Calculated properties

Ga5Al3Se5S3 (space group P3m1, #156), under uniaxial strain of +1.5% in the [1-100] direction by PBE0 -> calculated smallest direct gap 2.878 eV
SrBaO4 (space group C2, #5), at the lattice parameters of SrCaO4 by HSE06 -> calculated smallest direct gap 5.399 eV
copper aluminium disulphide (CuAlS2) (space group P6_3/mmc, #194) by HSE06 -> calculated smallest direct gap 2.730 eV; vs observed: CuAlS2 (chalcopyrite, I-42d): band gap = 3.5 eV (direct)
SrTiV2O8 (space group P-3m1, #164), initial space group P-3m1 by RS-DDH -> calculated smallest direct gap 4.258 eV